Calculated properties

- Fd-3m C(100) on P-3m1 CaMg2N2(10-11), fit 3: r2SCAN+rVV10 with HSE06 band edges valence band offset of C with respect to CaMg2N2 -0.771 eV, conduction band offset of C with respect to CaMg2N2 1.23 eV
- cubic CdS (110) on a monoclinic As2S3 (010) substrate, fit 2: r2SCAN+rVV10 work per unit area to separate the interface into two free surfaces 0.235 J/m², shortest interatomic distance across the interface 3.12 Å, interface dipole 0.205 eV
- cubic KBr (100) on cubic NaBr (100): r2SCAN+rVV10 with HSE06 band edges valence band offset of KBr with respect to NaBr -0.0211 eV, conduction band offset of KBr with respect to NaBr 0.157 eV
- orthorhombic HfSi (110) on cubic BN (110), fit 2: r2SCAN+rVV10 with HSE06 band edges (remark: this method failed a lab check: a barrier's change between two metals on one substrate) barrier height Φ_Bn 2.62 eV, barrier height Φ_Bp 3.17 eV